LAK on r²SCAN geometries predicts that a Zn atom (bonded to 4 O; 2.82 Å from the defect) at interstitial H (charge -1; as H on metal; nearest metals In at 2.0 Å, In at 2.0 Å, Zn at 2.4 Å, Zn at 2.8 Å and In at 3.6 Å) in amorphous In-Ga-Zn-O (In:Ga:Zn = 5:1:3) (remark: such values missed their lab check; a learned potential made the glass; usually not the lowest form at this charge) has a C_Q(⁶⁷Zn) of 20.8 MHz.
LAK on r²SCAN geometries gives a Zn atom (neighbours O at 1.91, 1.92, 1.94 and 2.04 Å; nearest metal Zn at 2.86 Å; 2.08 Å from the defect) at an O vacancy (charge +2; the missing O was bonded to 3 In and 1 Zn; nearest metals Zn at 2.1 Å, In at 2.2 Å, In at 2.8 Å, In at 2.9 Å and Ga at 3.1 Å) in amorphous In-Ga-Zn-O (In:Ga:Zn = 2:1:1) (remark: such values missed their lab check; a learned potential made the glass; includes a lasting rearrangement of the glass) a C_Q(⁶⁷Zn) of 27.1 MHz and an EFG asymmetry parameter η of 0.76.
r²SCAN gives a Zn atom (bonded to 4 O; 3.58 Å from the defect) at interstitial H (charge +1; as a hydroxyl; nearest metals In at 2.4 Å, In at 2.6 Å, In at 2.8 Å, In at 2.9 Å and In at 3.4 Å) in amorphous In-Ga-Zn-O (In:Ga:Zn = 3:1:2) (remark: such values missed their lab check; a learned potential made the glass) a C_Q(⁶⁷Zn) of 34.8 MHz and an EFG asymmetry parameter η of 0.59.
HSE06 on r²SCAN geometries gives a Zn atom (bonded to 4 O; 3.64 Å from the defect) at an O vacancy (charge 0; the missing O was bonded to 2 In and 1 Zn; nearest metals Zn at 1.7 Å, In at 1.7 Å, In at 2.1 Å, In at 3.2 Å and In at 3.4 Å) in a-In-Zn-O (cation ratio In:Zn = 1:1) (remark: such values missed their lab check; a learned potential made the glass) a C_Q(⁶⁷Zn) of -16.3 MHz.
HSE06 on r²SCAN geometries predicts that a Zn atom (bonded to 5 O; 2.34 Å from the defect) at interstitial H (charge +1; as a hydroxyl; nearest metals Zn at 2.3 Å, Zn at 2.3 Å, Zn at 2.5 Å, Zn at 2.5 Å and In at 2.6 Å) in a-In-Zn-O (cation ratio In:Zn = 1:3) (remark: such values missed their lab check; a learned potential made the glass; the sign means little, as η is near 1) has a C_Q(⁶⁷Zn) of -19.3 MHz.
r²SCAN gives a Zn atom (bonded to 4 O and 1 H; to 4 O without the defect; 2.12 Å from the defect) at interstitial H (charge -1; as H on metal; nearest metals Zn at 1.6 Å, Zn at 1.9 Å, Zn at 2.1 Å, Zn at 2.3 Å and Zn at 3.0 Å) in amorphous In-Ga-Zn-O (In:Ga:Zn = 2:1:3) (remark: such values missed their lab check; a learned potential made the glass; usually not the lowest form at this charge) a C_Q(⁶⁷Zn) of 32.5 MHz and an EFG asymmetry parameter η of 0.55.
HSE06 on r²SCAN geometries predicts that a Zn atom (bonded to 5 O; 3.20 Å from the defect) at interstitial H (charge -1; as a hydroxyl; nearest metals In at 2.5 Å, In at 2.7 Å, Ga at 2.9 Å, In at 3.0 Å and Ga at 3.0 Å) in low-density amorphous InGaZnO4 (5.53 g/cm³) (remark: such values missed their lab check; a learned potential made the glass; it may ionize in a larger cell; metals trap two of the electrons, and in HSE06 such forms are almost never as stable as charge +1) has a C_Q(⁶⁷Zn) of 16.2 MHz.
LAK on r²SCAN geometries gives a Zn atom (bonded to 4 O; 3.39 Å from the defect) at an O vacancy holding one H (charge -1; as H on metal; the missing O was bonded to 2 In and 1 Ga; nearest metals In at 1.4 Å, In at 1.8 Å, Ga at 2.3 Å, Zn at 3.4 Å and Zn at 3.4 Å) in amorphous In-Ga-Zn-O (In:Ga:Zn = 1:3:2) (remark: such values missed their lab check; a learned potential made the glass; metals trap two of the electrons, and in HSE06 such forms are almost never as stable as charge +1) a C_Q(⁶⁷Zn) of 32.4 MHz.
LAK on r²SCAN geometries predicts that a Zn atom (bonded to 3 O at 1.84 to 1.92 Å) in amorphous In-Ga-Zn-O (In:Ga:Zn = 1:3:6) (quenched, defect-free, sample ID 3) (remark: such values missed their lab check; a learned potential made the glass) has a C_Q(⁶⁷Zn) of 58.5 MHz.
r²SCAN with semicore states predicts that a Zn atom (bonded to 5 O at 1.96 to 2.35 Å) in a-In-Zn-O (cation ratio In:Zn = 2:1) (quenched, defect-free, sample ID 2) (remark: such values missed their lab check; a learned potential made the glass) has a C_Q(⁶⁷Zn) of 13.0 MHz.
HSE06 on r²SCAN geometries predicts that a Zn atom (bonded to 4 O; 3.93 Å from the defect) at interstitial H (charge -1; as H on metal; nearest metals Zn at 1.5 Å, Zn at 1.9 Å, Zn at 2.3 Å, In at 2.7 Å and Zn at 3.3 Å) in amorphous In-Ga-Zn-O (In:Ga:Zn = 2:1:2) (remark: such values missed their lab check; a learned potential made the glass; usually not the lowest form at this charge; includes a lasting rearrangement of the glass) has a C_Q(⁶⁷Zn) of -11.1 MHz.
HSE06 on r²SCAN geometries predicts that a Zn atom (bonded to 4 O; 3.94 Å from the defect) (the higher in coupling of 2 such) at an O vacancy holding two H (charge +2; as one H on metal and a hydroxyl; the missing O was bonded to 2 In and 2 Zn; nearest metals Zn at 2.0 Å, In at 2.1 Å, In at 2.6 Å, Zn at 3.0 Å and Zn at 3.0 Å) in a-In-Zn-O (cation ratio In:Zn = 1:2) (remark: such values missed their lab check; a learned potential made the glass) has a C_Q(⁶⁷Zn) of 35.1 MHz.